GGA-PBEsol run on Hf3O8Zr (space group C222), in the ZrTi3O8 lattice finished: mean distance to the nearest neighbour = 1.956 Å, mean distance from the Hf site to its 6 nearest neighbours = 1.986 Å
GGA-PBEsol run on MnSe3Th (space group Cmcm) (remark: not the ground state) finished: formation energy = -1.17 eV per atom
GGA-PBEsol run on Au3Ni3Sn2 (space group Amm2) finished: density of states within about 0.2 eV of the Fermi level = 0.602 states/eV per atom
GGA-PBEsol run on Sc2GaN3 (space group P3m1), on the lattice of In2GaN3 finished: calculated band gap = 2.05 eV